| formula | space group | method | result |
|---|---|---|---|
| barium aluminum ruthenium oxide (Ba2AlRuO6) | R-3m | DFT-HSE06 | computed direct band gap 2.60 eV |
| Rb4Au2BiP | Amm2 | DFT-HSE06 | computed direct band gap 1.62 eV; computed electronic band gap Eg with SOC included 1.46 eV; computed Eg^dir (with SOC) 1.46 eV |